Computed values

Ni3Fe in P4/nmm, No. 129 by hybrid DFT (HSE06) → magnetic moment 1.31 μ_B/atom; vs expt.: Ni3Fe (Cu3Au type, Pm-3m): saturation moment per atom = 1.2 μB (ordered, approximate)
Fe3Co8Pd2 in C2/m by SCAN+rVV10 → magnetic moment 1.81 μ_B/atom